DFT results

Cs2OsO2F4 (space group C2/m), -2.4% uniaxial strain along [001]
functional: GGA-PBEsol
V/N: 18 Å3/atom

In₃Ga₄P₆As (space group R3m), ε_biax = +1.5% in the (0001) plane
functional: MACE-MPA-0+D3(BJ) (machine-learned potential)
remark: without LO-TO splitting
highest-frequency Γ mode without LO–TO splitting: 361 cm-1

LaPdPb2Si (space group I4mm)
functional: WC
mean density of states in a window of roughly ±0.2 eV centred on EF: 0.303 states/eV per atom

KBiZr2O6 (space group P4mm), on the lattice of KBiTi2O6
functional: r²SCAN
remark: without LO-TO splitting
highest-frequency Γ mode without LO–TO splitting: 946 cm-1

SrOF (space group C2/m)
functional: AFQMC
E_coh per atom: 4.908 eV/atom

HfIrSn (space group F4̄3m)
functional: r²SCAN
V/N: 21 Å3/atom

MoCu (space group Pmmn)
functional: SCAN+rVV10
mean density of states in a window of roughly ±0.2 eV centred on EF: 0.556 states/eV per atom
mean Fermi velocity ⟨vF⟩: 4.533 10⁵ m/s

Ba₂CN₂O (space group R3̄m)
functional: HSE06
theoretical density: 4.503 g/cm3
mean distance to the closest neighbouring atom: 2.004 angstrom
lattice parameter a: 4.101 angstrom
c: 25.12 angstrom
average distance from the Ba site to its 6 nearest neighbors: 2.793 angstrom

Hg₂Cd₂Se₃Te (space group Pm), under biaxial strain of +1.5% in the (100) plane, other dimensions fixed
functional: Stillinger-Weber (force field)
remark: without LO-TO splitting
highest-frequency Γ mode without LO–TO splitting: 233 cm-1

MgSc₂Ta (space group Cmmm)
functional: HSE06
min. optical phonon freq. at Γ (imag. as negative): 94.23 cm-1

Na₂YCuI₅Br (space group P1)
functional: PET-OMat-S (machine-learned potential)
remark: without LO-TO splitting
highest-frequency Γ mode without LO–TO splitting: 186 cm-1

Mg₂Zn₃STe₄ (space group R3m), ε_biax = +1.5% in the (112̄0) plane
functional: r²SCAN
V/N: 29 Å3/atom